Simulation summary

reaction Ir(EtCp)(cod)* → Ir(cod)* + (EtCp)* on Ir(100), cod: 1,5-cyclooctadiene by harmonic transition-state theory on rev-vdW-DF2 (remark: this method missed its lab check on barriers; DFT didn't follow the whole path) → lg(k_fwd/s⁻¹) at 200 °C 11.4, lg(k_fwd/s⁻¹) at 300 °C 11.6, lg(k_fwd/s⁻¹) at 400 °C 11.8, base-10 logarithm of the per-site reverse rate constant in s⁻¹ at 300 °C and unit coverages -23.5, log10 of the probability of reaction per surface impingement from the gas at 300 °C 0.0